Calculated properties

When a surface Hf atom (bonded to 7 O and F; 5.5 Å below the adsorbate-free surface's top heavy atom) beside intact adsorbed HfI4 on HfO2(-111) (monoclinic, fluorinated, F coverage 18.3 nm⁻²) (coverage = 0.76/nm2) is calculated with HSE06 ΔSCF on r2SCAN+rVV10 geometries (remark: its lab check passed, but had no case like this; the surface is metastable, as it has a lower form; at best metastable, as a reacted form is lower; a bond of the surface opens; less sure for a transition metal in a compound), the hafnium 4f7/2 core-electron binding energy shift (ΔCEBE) from the same level in the substrate is -0.05 eV.